Calculated properties

Formula; Space group; System; Theory; Remark; Magnetic moment per atom [μB/atom]
WMn2Ga; Fm-3m, no. 225; -; DFT (LDA); -; 0.20
SnNi2S3; P-3m1; -; rev-vdW-DF2; doubtful; 0.04
Rb2RuCl5Br(100) slab; I4mm, no. 107; film 7.0 angstroms in thickness; DFT-PBEsol; -; 0.22
SrFeOsO6; P312, no. 149; -; DFT (LDA); doubtful; 0.01
NiCu(001) slab; C2/m, no. 12; film 7.7 angstroms in thickness; DFT-r2SCAN; -; 0.23
ordered MnAl2.5Ga0.5; Cmmm, no. 65; -; DFT-r2SCAN; -; 0.49
Cu2Ni5; C2/m, no. 12; -; DFT-PBEsol; -; 0.33
BaNiF4; Cmc21; -; DFT-r2SCAN; -; 0.33